Relaxed structures from a DFT study of Ga on Hf's site next to a vacancy of O in HfZrO4 (Pc); polar orthorhombic phase, Hf and Zr in alternate (001) planes, on the O site with 2 Hf at 2.04 to 2.14 Å and 1 Zr at 2.17 Å

They can include metastable forms, forms that only their symmetry keeps from distorting, and reference structures, such as a clean host or a free molecule. Many lattices were held, and may come from another functional. Learned potentials proposed many of the starting structures, and made any amorphous part.

A supercell with the defect (1 Ga, 23 Hf, 95 O and 24 Zr atoms, charge -3), relaxed in r2SCAN:
143
Lattice="-5.2731 -10.1022 5.0861 -5.25 5.0511 -10.1482 5.2808 -5.0511 -10.1641" pbc="T T T"
Zr -0.133 -1.098 -17.861
O -1.373 -4.849 -16.486
O -1.377 0.195 -16.476
O -0.7 -2.189 -15.943
Hf -2.4 -6.205 -15.22
Hf 0.219 -3.849 -15.236
Hf -2.42 -1.186 -15.239
O -3.764 -5.17 -13.956
O -1.149 -4.84 -13.959
O -3.804 -0.185 -13.96
O -1.176 0.197 -13.965
O -1.915 -7.207 -13.421
O -4.556 -2.865 -13.423
O 0.725 -2.859 -13.425
O -1.92 -2.153 -13.421
O -4.565 -7.981 -13.325
Zr -2.836 -8.94 -12.753
Zr -5.436 -6.21 -12.759
Zr -0.126 -6.224 -12.697
Zr -2.759 -3.841 -12.67
Zr 2.536 -3.842 -12.652
Zr -0.119 -1.164 -12.701
Zr -2.781 1.197 -12.68
O 3.725 -5.06 -11.543
O -4.041 -10.294 -11.385
O -1.392 -9.902 -11.443
O -4.018 -5.236 -11.413
O 1.177 -5.197 -11.404
O -1.412 -4.86 -11.405
O -4.027 -0.207 -11.4
O -1.394 0.182 -11.417
O -0.71 -7.224 -10.862
O -3.352 -2.854 -10.854
O -5.965 -2.201 -10.85
O -0.713 -2.198 -10.885
O -3.327 -7.927 -10.845
O -5.969 -7.237 -10.83
O 1.963 -2.851 -10.824
O -3.304 2.122 -10.796
Hf -2.452 -11.249 -10.19
Hf -5.073 -8.91 -10.153
Hf 0.195 -8.909 -10.203
Hf -2.467 -6.234 -10.169
Hf -5.089 -3.908 -10.155
Hf -2.449 -1.167 -10.162
Hf 2.823 -6.197 -10.145
Hf 0.168 -3.878 -10.149
Hf -5.072 1.169 -10.127
O -3.809 -10.288 -8.881
O -1.21 -9.864 -8.927
O -3.838 -5.251 -8.888
O 1.364 -5.284 -8.894
O -6.465 -4.871 -8.871
O -1.223 -4.863 -8.888
O 3.933 -4.877 -8.874
O -3.828 -0.225 -8.874
O -6.456 0.159 -8.877
O -1.204 0.179 -8.906
O -1.907 -12.245 -8.376
O 0.694 -7.954 -8.354
O 3.348 -7.269 -8.357
O -1.932 -2.181 -8.362
O -4.549 -7.942 -8.315
O -7.192 -7.219 -8.328
O -1.946 -7.216 -8.329
O -4.563 -2.906 -8.329
O 0.682 -2.912 -8.338
O -7.19 -2.184 -8.324
O -4.583 2.132 -8.303
Zr -0.127 -11.271 -7.766
Zr -2.77 -8.939 -7.59
Zr 2.495 -8.921 -7.618
Zr -0.16 -6.254 -7.618
Zr -5.415 -6.233 -7.605
Zr -8.096 -3.903 -7.557
Zr -2.775 -3.877 -7.613
Zr 2.487 -3.916 -7.637
Zr -5.41 -1.203 -7.602
Zr -0.146 -1.192 -7.638
Zr -2.794 1.192 -7.625
O 1.231 -10.341 -6.368
O -9.124 -5.409 -6.424
O -1.393 0.188 -6.353
O -4.046 -10.261 -6.346
O -1.356 -10.063 -6.342
O -4.006 -5.257 -6.33
O 1.235 -5.256 -6.332
O -1.388 -4.878 -6.326
O -6.607 -4.811 -6.32
O -4.031 -0.191 -6.314
O -3.333 -7.924 -5.768
O 1.907 -7.926 -5.8
O -0.734 -7.31 -5.802
O -5.979 -7.239 -5.8
O 1.919 -2.875 -5.754
O -8.638 -2.793 -5.763
O -3.344 -2.85 -5.805
O -5.966 -2.177 -5.766
O -0.713 -2.2 -5.82
O -3.328 2.195 -5.786
Ga 0.024 -12.74 -5.1
Hf 0.181 -9.01 -5.077
Hf -5.096 -8.932 -5.086
Hf -7.747 -6.194 -5.08
Hf -2.433 -6.235 -5.064
Hf -5.069 -3.883 -5.08
Hf 0.198 -3.859 -5.063
Hf -2.435 -1.161 -5.066
Hf -2.373 -11.289 -4.961
O -3.873 -10.304 -3.832
O -1.303 -9.704 -3.763
O -3.828 -5.222 -3.824
O -6.461 -4.869 -3.827
O -1.181 -4.867 -3.817
O -3.801 -0.18 -3.789
O -1.176 0.202 -3.839
O -9.042 -5.391 -3.715
O -4.57 -7.928 -3.283
O -4.568 -2.878 -3.264
O -1.917 -2.21 -3.323
O -7.163 -7.258 -3.245
O -1.971 -7.147 -3.214
O 0.693 -2.883 -3.235
O -2.037 -12.209 -3.124
Zr -2.81 -8.904 -2.54
Zr -5.427 -6.227 -2.543
Zr -0.149 -6.24 -2.539
Zr -2.767 -3.859 -2.54
Zr -0.14 -1.131 -2.467
O -4.038 -10.299 -1.283
O -4.039 -5.239 -1.267
O -1.411 -9.894 -1.237
O -1.409 -4.865 -1.246
O -3.362 -7.897 -0.722
O -5.98 -7.222 -0.701
O -3.37 -2.841 -0.742
O -0.713 -2.227 -0.684
Hf -2.445 -11.282 -0.011
Hf -5.088 -8.943 -0.02
Hf -2.441 -6.244 0.002
O -3.841 -10.262 1.216
O -3.835 -5.227 1.233
O -4.554 -7.922 1.758
